Crystal  Symmetry  Theory  Remark  Energy of mixing from Sb2SnSe5 and Sb2SnTe5 in the P1 structure [meV/atom]
Sb$_{2}$SnTe$_{4}$Se  No. 1  r²SCAN  doubtful: it includes the strain energy of another functional's geometry  -4.927
Sb$_{2}$SnTeSe$_{4}$  No. 1  MS-B86bl  doubtful: it includes the strain energy of another functional's geometry  11.85
Sb2SnTe3Se2  P1  LDA  doubtful: it includes the strain energy of another functional's geometry  -7.040